Computed values

compound, space group, method, nearest-neighbour Lu–Sb distance [Å], nearest-neighbour K–Sb distance [Å], nearest-neighbour Cs–Sb distance [Å]
orthorhombic Cs2KLuSb2, Ibam, r2SCAN+rVV10, 2.99, 3.48, 3.86